## Th2ZrS6 (P-62m)
r2SCAN+rVV10 results
calculated band gap: 0.26 eV

## Ca2AgNi2(AsO4)3 (P21/c)
r2SCAN+U results
G-modulus: 45 GPa
Young's modulus: 118 GPa

## CdGaAsTe (R3m)
HSE06 results
calculated band gap: 0.00 eV

## rubidium copper osmium oxide (Rb₂CuOsO₆) (I4/mmm)
r2SCAN+U results
E_form: -1.32 eV per atom

## Li6Cd5SnSb4 (I-4)
r2SCAN+rVV10 results
minimum optical phonon frequency at q = 0: 51 cm⁻¹
highest Γ-point phonon frequency including LO–TO splitting: 317 cm⁻¹

## W₃Te₂S₄ (Fmm2)
r2SCAN+rVV10 results
magnetic moment: 0.00 μB/atom

## W₁₅O₅₀P₂ (R3̄)
r2SCAN results
magnetic moment: 0.00 μB/atom

## Zr3TiO8 (P1)
r2SCAN results
K0: 198 GPa